| Compound | Symmetry | Case | Theory | Remark | Barrier to migration parallel to the (001) plane [eV] | Upper-bound activation energy for migration in three dimensions [eV] | E_saddle,max (solute hops) − E_min (solute–vacancy pair) [eV] |
|---|---|---|---|---|---|---|---|
| Pd2Si | P-62m | Zr diffusion via vacancies, substituting for Pd, as a complex with a vacant Pd site | r2SCAN | not checked against measurements; activation energies built on it missed their lab check | 1.38 | 2.04 | 1.32 |